Computed values

According to r2SCAN+rVV10, Bi5O4S2Cl3 (I4mm) has a mass per unit volume of 7.63 g/cm^3, an energy above the lowest-energy combination of other phases of 4 meV/atom and an energy of cohesion of 3.69 eV per atom.
At the DFT-r2SCAN level, HT-PtTiGe (Pnma) shows a mass per unit volume of 11.22 g/cm^3, an energy above the lowest-energy combination of other phases of 131 meV/atom, an energy of cohesion of 5.59 eV per atom and a DOS at E_F of 0.12 per eV per atom.
According to r2SCAN+rVV10, thallium monotelluride (Pm-3m) has a mass per unit volume of 9.05 g/cm^3, an energy above the lowest-energy combination of other phases of 175 meV/atom, an energy of cohesion of 2.53 eV per atom and a DOS at E_F of 0.80 per eV per atom. When TlTe (tetragonal, I4/mcm) is measured, the density is 8.42 g/cm³.
According to r2SCAN+rVV10, Sr3OI3Br (P-1) has a mass per unit volume of 4.49 g/cm^3, an energy above the lowest-energy combination of other phases of 59 meV/atom and an energy of cohesion of 4.11 eV per atom.
At the DFT-r2SCAN level, BeNaRbI4 (Pnma) shows a mass per unit volume of 3.61 g/cm^3, an energy above the lowest-energy combination of other phases of 17 meV/atom and an energy of cohesion of 2.72 eV per atom.
At the DFT-r2SCAN level, RhAgH2 (R-3m) shows a mass per unit volume of 9.51 g/cm^3, an energy above the lowest-energy combination of other phases of 7 meV/atom, an energy of cohesion of 3.25 eV per atom and a DOS at E_F of 0.23 per eV per atom.
At the DFT-r2SCAN level, Cu2PrSi2 (I4/mmm) shows a mass per unit volume of 6.49 g/cm^3, an energy above the lowest-energy combination of other phases of -71 meV/atom and a DOS at E_F of 0.24 per eV per atom.
According to r2SCAN+rVV10, ZnCuNaTe2 (P3m1) has a mass per unit volume of 5.54 g/cm^3 and an energy of cohesion of 2.91 eV per atom.
At the DFT-r2SCAN level, BeMoNbB2 (Cmcm) shows a mass per unit volume of 7.15 g/cm^3, an energy of cohesion of 6.19 eV per atom and a DOS at E_F of 0.28 per eV per atom.
According to DFT-PBEsol, CoMoP (P4/nmm) has a mass per unit volume of 8.62 g/cm^3 and a DOS at E_F of 0.95 per eV per atom.
According to DFT-r2SCAN, CrSiAs (C2/m) has a mass per unit volume of 6.05 g/cm^3, an energy above the lowest-energy combination of other phases of 267 meV/atom, an energy of cohesion of 3.70 eV per atom and a DOS at E_F of 0.39 per eV per atom.
At the DFT-r2SCAN level, Yb3Ag11 (Amm2) shows a mass per unit volume of 10.28 g/cm^3, an energy of cohesion of 2.88 eV per atom and a DOS at E_F of 0.596 per eV per atom.
According to r2SCAN+rVV10, Ni2Ca2CN (P4/mmm) has a mass per unit volume of 4.06 g/cm^3, an energy of cohesion of 4.84 eV per atom and a DOS at E_F of 0.39 per eV per atom.
According to DFT-PBEsol, AgMoO3 (Pm-3m) has a mass per unit volume of 7.19 g/cm^3 and a DOS at E_F of 0.23 per eV per atom.
At the r2SCAN+rVV10 level, TlNbOCl4 (C2) shows a mass per unit volume of 4.53 g/cm^3, an energy above the lowest-energy combination of other phases of -9 meV/atom and an energy of cohesion of 4.26 eV per atom.
According to r2SCAN+rVV10, lead(II) oxide (Pnma) has a mass per unit volume of 9.87 g/cm^3 and an energy of cohesion of 4.21 eV per atom. In experiments on PbO (litharge (tetragonal), P4/nmm), the density is 9.3 g/cm³. In experiments on PbO (phase not stated), the cohesive energy is 662 kJ/mol (heats of formation).
At the r2SCAN+rVV10 level, phosphorus oxybromide (R3m) shows a mass per unit volume of 3.14 g/cm^3, an energy above the lowest-energy combination of other phases of 43 meV/atom and an energy of cohesion of 2.98 eV per atom. Experimentally, POBr3 (phase not stated) has a density of 3.342 g/cm³ (194 K).
At the DFT-r2SCAN level, Ti2AlSb3 (P-4m2) shows a mass per unit volume of 6.64 g/cm^3, an energy above the lowest-energy combination of other phases of 57 meV/atom, an energy of cohesion of 3.84 eV per atom and a DOS at E_F of 0.43 per eV per atom.
At the DFT-r2SCAN level, sodium metasilicate (Cmc2_1) shows a mass per unit volume of 2.65 g/cm^3, an energy above the lowest-energy combination of other phases of -46 meV/atom and an energy of cohesion of 5.11 eV per atom. In the lab, Na2SiO3 (Cmc21) shows a density of 2.61 g/cm³ (298 K).
At the DFT-r2SCAN level, TaKN2 (I-42d) shows a mass per unit volume of 5.61 g/cm^3, an energy above the lowest-energy combination of other phases of 7 meV/atom and an energy of cohesion of 5.71 eV per atom.
According to DFT-PBE, aluminum arsenate (I4_1md) has a mass per unit volume of 4.91 g/cm^3, an energy above the lowest-energy combination of other phases of 74 meV/atom and an energy of cohesion of 5.05 eV per atom. As measured, AlAsO4 (trigonal, P3121) has a density of 3.36 g/cm³ (293 K, X-ray density).
At the DFT-r2SCAN level, NaAlF4 (R-3m) shows a mass per unit volume of 2.60 g/cm^3, an energy above the lowest-energy combination of other phases of 63 meV/atom and an energy of cohesion of 4.92 eV per atom.
According to DFT-r2SCAN, yttrium monosilicide (Pnma) has a mass per unit volume of 4.30 g/cm^3, an energy of cohesion of 5.03 eV per atom and a DOS at E_F of 0.454 per eV per atom. As measured, YSi (Bf, Cmcm) has a density of 4.5 g/cm³.
At the DFT-r2SCAN level, NiZrSb (P6_3mc) shows a mass per unit volume of 8.19 g/cm^3, an energy above the lowest-energy combination of other phases of 67 meV/atom, an energy of cohesion of 4.96 eV per atom and a DOS at E_F of 0.39 per eV per atom.
According to DFT-r2SCAN, Ta12HfO29 (I-4m2) has a mass per unit volume of 8.49 g/cm^3, an energy above the lowest-energy combination of other phases of 68 meV/atom, an energy of cohesion of 7.37 eV per atom and a DOS at E_F of 0.12 per eV per atom.
At the DFT-r2SCAN level, CdPdCa (P-62m) shows a mass per unit volume of 6.44 g/cm^3, an energy above the lowest-energy combination of other phases of -8 meV/atom, an energy of cohesion of 3.04 eV per atom and a DOS at E_F of 0.36 per eV per atom.
According to r2SCAN+rVV10, MgSbSe2I (C2/m) has a mass per unit volume of 5.19 g/cm^3, an energy above the lowest-energy combination of other phases of -14 meV/atom and an energy of cohesion of 3.12 eV per atom.
At the r2SCAN+rVV10 level, Ag3Na2CsSb2 (R-3m) shows a mass per unit volume of 5.40 g/cm^3, an energy above the lowest-energy combination of other phases of 11 meV/atom and an energy of cohesion of 2.62 eV per atom.
According to r2SCAN+rVV10, CdCs2Te2 (Ibam) has a mass per unit volume of 4.69 g/cm^3, an energy above the lowest-energy combination of other phases of -42 meV/atom and an energy of cohesion of 2.67 eV per atom.
According to r2SCAN+rVV10, ThAsPo2 (Cmcm) has a mass per unit volume of 9.72 g/cm^3, an energy above the lowest-energy combination of other phases of 52 meV/atom, an energy of cohesion of 4.43 eV per atom and a DOS at E_F of 0.22 per eV per atom.
According to DFT-r2SCAN, Nb2KO5 (I4_1/amd) has a mass per unit volume of 5.07 g/cm^3, an energy above the lowest-energy combination of other phases of 39 meV/atom, an energy of cohesion of 6.23 eV per atom and a DOS at E_F of 0.13 per eV per atom.
According to DFT-r2SCAN, BaCs3F5 (R3m) has a mass per unit volume of 4.59 g/cm^3 and an energy of cohesion of 4.19 eV per atom.